Simulation summary

| formula | symmetry | system | functional | result |
|---|---|---|---|---|
| Mn4Co6SiGe | Amm2 | - | PBEsol | density of states within about 0.4 eV of the Fermi level 0.584 states/eV per atom; spin polarisation near the Fermi level 71.16 %; largest spin moment on one atom 3.001 μB; energy of mixing from Mn2Co3Si and Mn2Co3Ge in the Cmmm structure 2.906 meV/atom |
| FeSi2 | Fm-3m | (110) surface, 7.6 Å film | r2SCAN | surface energy 1.65 J/m2 |